Computed values

With DFT-HSE06, we obtain for monoclinic USnS4 (C2/m) a calculated minimum direct band gap of 1.05 eV, a calculated E_g (with SOC) of 0.56 eV and a calculated smallest direct gap including spin–orbit coupling (SOC) of 0.78 eV.